Computed values

Sc2TcZn3 (R-3m, rhombohedral) / r2SCAN / ΔEf -0.37 eV/atom
CuBr-IV (P4/nmm) / r2SCAN+rVV10 / electron effective mass m* 0.27 m_e; vs experiment: CuBr (zincblende, F-43m): electron mass = 0.2 m_e
LiHg2AlCl6 (P1, triclinic) / HSE06 / calculated VBM–CBM gap 4.20 eV
potassium calcium fluoride (R3c, rhombohedral) / PBEsol / ΔEf -3.46 eV/atom